Computed values

compound  case  theory  remark  result
layered hexagonal ZnO doped with 25 cat% Mn, held flat  no applied stress, one SQS realization with cell contents Zn36Mn12O48  PBEsol  the same calculation in HSE06 missed its lab check; a structure has almost no gap, so the k-mesh may be too coarse  computed band gap Eg (counting any defect levels) 0.00 eV
perovskite CaTiO3 with 2 K for Ca and 2 Nb for Ti per 8 formula units  single SQS cell, no applied stress, Cc space group  r²SCAN+rVV10  not checked against measurements  computed band gap Eg 2.68 eV
Hf0.5Zr0.5O2:(Al,Mo) in the polar Pca2₁ phase, on 12.5% and 6.25% of cation sites respectively  no applied stress, one SQS realization with cell contents Hf13Zr13Al4Mo2O64  HSE06 on r²SCAN+rVV10 geometries  not checked against measurements  computed band gap Eg (counting any defect levels) 3.10 eV
perovskite BaTiO3 with 2 substitutional Er_Ti and 1 V_O in 8 formula units  lowest-energy configuration found, zero stress, space group P1  HSE06 on r²SCAN+rVV10 geometries  not checked against measurements; 4f levels left out  computed band gap Eg 4.17 eV
a CuInP2S6-type monolayer of CuSbP2S6  relaxed from a polar start, dipole pointing up  HSE06 on r²SCAN+rVV10 geometries  not checked against measurements; another form is lower than the polar one  computed band gap Eg 2.51 eV
a bilayer of GaSe-type GaInSe2 (Se-Ga-In-Se from the bottom) on SnSe2 in AbC AbbA stacking  sites lettered from the bottom, anions in capitals, strained to a common lattice  HSE06 on r²SCAN+rVV10 geometries  not checked against measurements  computed band gap Eg 1.12 eV
vacancy-compensated Eu-doped HfO2 (monoclinic, P21/c) with 18.8% Eu on cation sites and 4.69% vacancies on O sites  no applied stress, one SQS realization with cell contents Hf26Eu6O61  HSE06  not checked against measurements; 4f levels left out  computed band gap Eg (counting any defect levels) 5.42 eV
CuInP2S6-type CuLaP2Se6 monolayer  relaxed from a polar start, dipole up  r²SCAN+rVV10  not checked against measurements; another form is lower than the polar one  computed band gap Eg 1.78 eV